Computed values

With rev-vdW-DF2, we obtain for MoOI₂ on the (110) surface of molybdenum precovered with 10.7 oxygen atoms per nm² (periodic surface cell of 1.12 square nanometres) (remark: the layer rearranges into a higher form than its reference, and a lower one may exist; an adsorbed state may be short-lived; the layer has a lower arrangement that the search missed) a shortest bond from adsorbate Mo to surface Mo of 2.59 Å, a shortest bond from adsorbate I to surface Mo of 2.96 Å, a shortest bond from adsorbate O to surface Mo of 2.08 Å, a longest Mo-I bond length within the adsorbate of 2.68 Å and a Mo-O bond length within the adsorbate of 1.97 Å.